We ran r2SCAN with HSE06 band edges on C on O's site in Ca3TeO6 (P21/c) (site 4e at 0.26 0.73 0.43, in the growth that favours it most) and found that its defect formation energy E^f for a mid-gap Fermi level is 6.47 eV.

When antisite Cu on the Pd sublattice ($\mathrm{Cu_{Pd}}$) in CuPdSbS$_3$ (P2$_1$2$_1$2$_1$) (in the growth that favours it most) is calculated with r2SCAN with HSE06 band edges, the defect formation energy E^f for a mid-gap Fermi level is 0.35 eV.

We ran r2SCAN with HSE06 band edges on a W monovacancy ($\mathrm{V_{W}}$) in Sn$_5$W$_8$O$_{22}$ (P6$_3$/m) (site 12i at 0.06 0.22 0.56, in the growth that favours it most) (remark: further charges may be stable) and found that its defect formation energy E^f for a mid-gap Fermi level is 5.14 eV.

When H at an interstitial site ($\mathrm{H_{i}}$) in KScO$_2$ (R-3m) (in the growth that favours it most) is calculated with r2SCAN with HSE06 band edges, the defect formation energy E^f for a mid-gap Fermi level is 1.42 eV.

When Ag vacancy in AgCuInGaTe4 (I-4) (in the growth that favours it most) is calculated with r2SCAN+rVV10 with HSE06 band edges, the defect formation energy E^f for a mid-gap Fermi level is -0.06 eV.

When a F substitutional on Se ($\mathrm{F_{Se}}$) in 3R-molybdenum diselenide (site 3a at 0 0 0.25, in the growth that favours it most) is calculated with r2SCAN+rVV10 with HSE06 band edges, the defect formation energy E^f for a mid-gap Fermi level is 1.47 eV.

When a Nb monovacancy ($\mathrm{V_{Nb}}$) in Nb$_3$Sb$_2$Te$_5$ (I-43m) (in the growth that favours it most) is calculated with r2SCAN with HSE06 band edges (remark: further charges may be stable), the defect formation energy E^f for a mid-gap Fermi level is 2.75 eV.

We ran r2SCAN with HSE06 band edges on a Cr substitutional on Mg ($\mathrm{Cr_{Mg}}$) in ordered Mg$_{0.25}$Zn$_{0.75}$Se (P-43m) (in the growth that favours it most) and found that its defect formation energy E^f for a mid-gap Fermi level is 0.79 eV.

We ran r2SCAN with HSE06 band edges on a Sn substitutional on Bi ($\mathrm{Sn_{Bi}}$) in Bi$_{12}$GeO$_{20}$ (I23) (in the growth that favours it most) and found that its defect formation energy E^f for a mid-gap Fermi level is 1.33 eV.

We ran r2SCAN+rVV10 with HSE06 band edges on interstitial Se in HgCd3Se4 (Pmn21) (in the growth that favours it most) and found that its defect formation energy E^f for a mid-gap Fermi level is 1.31 eV.

When a Sn substitutional on Ga ($\mathrm{Sn_{Ga}}$) in 2H-gallium antimonide (in the growth that favours it most) is calculated with r2SCAN+rVV10 with HSE06 band edges, the defect formation energy E^f for a mid-gap Fermi level is 0.56 eV.

We ran r2SCAN with HSE06 band edges on a Pt monovacancy ($\mathrm{V_{Pt}}$) in Na$_2$PtH$_6$ (Fm-3m) (in equilibrium with the phases into which the crystal would decompose) and found that its defect formation energy E^f for a mid-gap Fermi level is 1.01 eV.